First-principles data

TaNbC2 (P-6m2) by PBE -> heat of formation -0.48 eV/atom
Zn$_6$SSe$_5$ (Cm, No. 8) by LDA -> heat of formation -0.72 eV/atom
IrMn$_3$N (Pm-3m, No. 221) by PBE (remark: doubtful) -> heat of formation -0.23 eV/atom
NbTi2Al6 (C222) by MACE-MPA-0 (machine-learned potential) -> heat of formation -0.23 eV/atom
MoP (P-6m2) by PBE -> heat of formation -0.68 eV/atom
WGeSi2O8 (P3m1) by revTPSS (remark: doubtful: it includes the strain energy of another functional's geometry) -> heat of formation -1.93 eV/atom
Al$_4$NP$_3$ (R3m, No. 160) by PET-MAD-S 1.6 (machine-learned potential) -> heat of formation -0.70 eV/atom
ZrPtS2Te2 (Cm) by PBEsol -> heat of formation -0.75 eV/atom